Computed values

Within PBEsol+DMFT, Sr3Mn2O7 in I4/mmm (remark: not the ground state) is found to have a maximum long-time d-shell magnetic moment in the paramagnetic phase of 2.934 Bohr magnetons and a maximum equal-time d-shell moment of 3.139 Bohr magnetons.